Formula, Case, Functional, Remark, Energy of the transition state with respect to the neutral dangling bond plus free H₂O [eV]
"a Si dangling bond (backed by one Ge, one O and one Si) near the interface of HfO2/SiO2 on Si0.75Ge0.25(001) strained to Si", "0.6 Å into the Si0.75Ge0.25 from interface 1, the upper (001) face of Si0.75Ge0.25 against SiO2, total charge 0, reaction: Si• + H2O → Si-OH + H", HISS, "one path at one site in one model; the released atom ends up bonded, not free; an end point may not be fully relaxed; not checked against measurements", 0.61